Simulation summary

Cs6OSe2 in P-3m1, at 0.5 GPa by hybrid DFT (HSE06) -> lattice constant a 8.010 Å, lattice constant c 6.170 Å, density 4.706 g/cm³, mean distance to the nearest neighbour 3.013 Å
monoclinic GaAgY in C2/m by r²SCAN+rVV10 -> density of states within about 0.2 eV of the Fermi level 0.437 states/eV per atom